Simulation summary

Formula & System & Theory & Remark & Mean distance from N to 3 Si neighbours (for the defect's N) [Å] & Mean distance from S to 3 Si neighbours (for the defect's S) [Å] & Net spin moment [μB] \\
\hline
Si & S–N complex (S$_\text{Si}$–N$_\text{i}$), Cs geometry, charge q = 0 & r²SCAN & may depend on the cell's size and k-points & 1.738 & 2.328 & 1 \\